| Compound | Space group | Case | Method | Remark | Result |
|---|---|---|---|---|---|
| an isolated pair of neutral B and Nb atoms | - | lowest electronic state found, spin-unrestricted | scalar-relativistic MP2 | unlike r2SCAN's | net number of unpaired spins (1.5 Å apart) 0.00; net number of unpaired spins (1.6 Å apart) 0.00 |
| gas-phase reaction SiCl3(Me-amd) → SiCl3 + Me-amd | - | Me-amd: N,N'-dimethylacetamidinato | a collision-limit estimate on r2SCAN-D4//PBE0-D3(BJ) | not checked against measurements | log10 of an upper bound on the high-pressure rate constant in s⁻¹ (200 °C) -22.3; log10 of an upper bound on the high-pressure rate constant in s⁻¹ (300 °C) -14.9; log10 of an upper bound on the high-pressure rate constant in s⁻¹ (400 °C) -9.6 |
| AlN (wurtzite), Zr content 12.5% of cation sites, compensating cation vacancies 4.17% of cation sites | - | no applied stress, one SQS realization with cell contents Al$_{40}$Zr$_6$N$_{48}$ | r2SCAN+rVV10 | this method missed its lab check | electromechanical coupling kt² 14.5 % |
| the gas-phase dissociative electron attachment e⁻ + ZnMe2(NH3) → ZnMe(NH3)⁻ (as loosely held pieces) + CH3 | - | - | CCSD(T)//ωB97X-D3(BJ) | not checked against measurements | thermochemical threshold energy at 0 K 2.46 eV |
| amorphous InGaZnO$_4$ with 6.9 OH groups/nm² | - | O atom (bonded to C) of intact adsorbed CO, 0.86 nm⁻² coverage | HSE06 ΔSCF on r2SCAN+rVV10 geometries | not checked against measurements; one small patch, and a learned potential made the glass; the surface is metastable, as it has a lower form; at best metastable, as a reacted form is lower; a bond of the surface opens | core-level O 1s binding-energy shift (relative to O bonded to C in gaseous CO) -6.31 eV |
| Pt(MeCp)Me3 adsorbed on Si0.5Ge0.5(100)-(2×1), with one Cl on each dimer atom | - | coverage 0.82 per nm², intact | ωB97M-V//r2SCAN+rVV10 | not checked against measurements; one random arrangement of the alloy | adsorption energy (negative if bound) -0.59 eV |
| hydroxylated monoclinic ZrO$_2$($\bar{1}$11) with a bridging OH coverage of 4.5 per nm², in which 1.5 OH per nm² have been replaced by Cl | - | 1.33 nm² surface cell | HSE06//r2SCAN+rVV10 | - | shift of the vacuum level from the unmodified surface (against the potential deep in the slab) 0.58 eV |
| H atom elimination from SnH$_2$F$_2$ upon gas-phase electron capture to leave the SnHF$_2$⁻ anion | - | - | ωB97M-V//ωB97X-D3(BJ) | not checked against measurements | thermochemical threshold energy at 0 K 0.08 eV |
| gaseous C2H3 | - | name: vinyl radical | r2SCAN-D4//ωB97X-D3(BJ) | - | adiabatic ionization energy 8.75 eV |
| bare Ru(0001) slab | - | N atom (bonded to 2 C and Hf) of intact adsorbed Hf(NMe2)4, 0.99 nm⁻² coverage | r2SCAN ΔSCF on r2SCAN+rVV10 geometries | not checked against measurements | initial-state part of the N 1s shift (relative to N bonded to 2 C and Hf in gaseous Hf(NMe2)4, after adding the adsorbate-free surface's work function) 1.74 eV |
| amorphous In-Zn oxide (In:Zn = 5:1) | - | 102 O atoms, defect-free, quenched sample 2 | r2SCAN | such values missed their lab check; a learned potential made the glass | mean size of the quadrupole coupling C_Q of ¹⁷O (over all) 2.99 MHz; mean size of the quadrupole coupling C_Q of ¹⁷O (over the 30 bonded to 3 metals) 4.48 MHz; mean size of the quadrupole coupling C_Q of ¹⁷O (over the 71 bonded to 4 metals) 2.40 MHz |
| Al adatom on Al-terminated L10 TiAl(111) | - | most stable bulk-truncated termination | PBEsol | the same calculation in r2SCAN missed its lab check on pure metals' adatoms; this ideal face wouldn't be stable in equilibrium | migration barrier (along [1-10]) 1.01 eV; migration barrier (across [1-10]) 1.08 eV |
| polar Pca2₁ phase of ZrO$_2$ with 12.5 cat.% Ga and 12.5 cat.% Ta | - | no applied stress, random alloy modelled by one Zr$_{24}$Ga$_4$Ta$_4$O$_{64}$ SQS, single-domain, axis convention: 1 the longest axis, 3 parallel to P on the fluorite-referenced branch | LDA | not checked against measurements; linear only in small strains; functionals disagree widely | piezoelectric constant e33 -2.13 C/m² |
| step HI* + Cl* → HCl* + I* on the (110) facet of W | - | - | optB88-vdW//rev-vdW-DF2 | not checked against measurements | reaction energy (each species adsorbed separately) -0.05 eV |
| the gas-phase dissociative ionization e⁻ + ZrCl4(AsH3) → ZrCl3(AsH3) + Cl⁺ + 2 e⁻ | - | - | r2SCAN-D4//ωB97X-D3(BJ) | not checked against measurements | thermochemical threshold energy at 0 K 17.80 eV |
| free-standing rs-MgO(100) (bulk space group Fm-3m, thickness of 4 cation layers) | - | clean slab | one-shot HSE06 on r2SCAN+rVV10 orbitals and geometries | not checked against measurements; the k-mesh can miss a band edge | ionisation energy (mean of both faces) 6.26 eV; electron affinity (mean of both faces) 1.24 eV; theoretical band gap (counting any surface states) 5.02 eV |
| AlCl₃ adsorbed on AlN(101̄0) with one NH₂ on each top Al and one H on each top N | - | coverage 1.08 per nm², intact | ωB97M-V//r2SCAN+rVV10 | not checked against measurements; counts from the monomer, though the vapour can be largely dimers | adsorption energy (negative if bound) -2.50 eV |
| amorphous phase of In-Ga-Zn-O with 1:3:6 cation stoichiometry | - | H atom (of a hydroxyl; nearest O at 0.970 and 2.25 Å; its O has Zn at 1.97 Å (which has 4 O), In at 2.14 Å (5 O)) at interstitial H (charge +1; as a hydroxyl; nearest metals Zn at 2.5 Å, Zn at 2.5 Å, In at 2.7 Å, Ga at 2.9 Å and Zn at 3.0 Å) | LAK on r2SCAN geometries | such values missed their lab check, which had only other elements; a learned potential made the glass; the structure isn't a minimum in HSE06 | quadrupole coupling C_Q of ²H 0.287 MHz; field-gradient asymmetry η 0.09 |
| initially bare monoclinic HfO2(-111), then modified (O replaced by 2 Cl: 0.8 per nm²) | - | recoil ejection of Cl from the surface, single recoil event of 6.731 eV, Cl knocked outward at 0° to the surface normal, starting 0.20 Å below the highest atom, 2 Cl-Hf bonds to the substrate, 1.31 nm² supercell at 0 K | r2SCAN molecular dynamics | the fragment may still share charge with the slab where its flight was stopped | kinetic energy of the Cl along the normal (at 80.31 fs) 2.00 eV |
| otherwise H-covered 4H-SiC(0001) with bilayer steps | - | reaction N2(g) → N2* (addition to dangling bonds; one N atom bonds to each site) at an atom of a step's edge and a top atom bonded to it (bare C and bare Si), 2.62 nm² cell | transition-state theory on rev-vdW-DF2//r2SCAN+rVV10 | r2SCAN+rVV10 missed its lab check on barriers | log10 of the rate of crossing the barrier in s⁻¹ (from the gas at 1 Torr, per free site, 1100 °C) -1.6; log10 of the rate of crossing the barrier in s⁻¹ (from the gas at 1 Torr, per free site, 1350 °C) -1.0; log10 of the rate of crossing the barrier in s⁻¹ (from the gas at 1 Torr, per free site, 1600 °C) -0.5 |
| bare anatase TiO2(101) | - | reaction MoO2Cl* → MoO2* + Cl* (further dissociation; following MoO2Cl2 → MoO2Cl* + Cl*; the grafted Mo is bonded to two O of the surface), 1.16 nm² cell | RPBE//r2SCAN+rVV10 | not checked against measurements | reaction energy 0.32 eV; reaction energy (to the product, at the best site found) 0.07 eV |
| Cu2O(100) with 5.6 bridging OH per nm² (a model of copper's native oxide) | - | reaction [C2H5O]* + Ru(EtCp)2 → EtCp* + [C2H5O]Ru(EtCp) (Ru(EtCp)2 = bis(ethylcyclopentadienyl)ruthenium) at a full inhibitor layer of ethanol (bound by EtOH + OH* → C2H5O* + H2O; 5.6 per nm²), less one molecule per cell,, 1.43 nm² cell, gas at 10 Pa | transition-state theory on HSE06-D3(BJ)//r2SCAN+rVV10 | not checked against measurements; from a constrained structure, not a true saddle; with estimated vibrations | log10 of the rate constant of the reaction from the adsorbed state in s⁻¹ (250 °C) -33.3 |
| β-Si3N4(0001) with 6.0 OH and 6.0 NH per nm² | - | reaction OH* + BuSH → SBu* + H2O (BuSH = butanethiol), 1.50 nm² cell | ωB97M-V//r2SCAN+rVV10 with a CCSD(T) cluster correction | r2SCAN+rVV10 missed its lab check on barriers; the slab has a lower form | transition-state energy (relative to the separated reactants) 2.07 eV |
| beta-Ga2O3 | C2/m | vacancy of Ga next to interstitial H, charge -1, spin 1/2, on the Ga site with 4 O at a mean 1.84 Å, about Cs symmetry, nucleus: Ga with 4 O at 1.82 to 1.86 Å, 4.27 Å from the atom with the most spin | PBEsol on HSE06 geometries | the isotropic part lacks core polarization | isotropic ⁶⁹Ga hyperfine coupling a -7.65 MHz; axial ⁶⁹Ga hyperfine coupling b (A∥ = a + 2b) 0.46 MHz |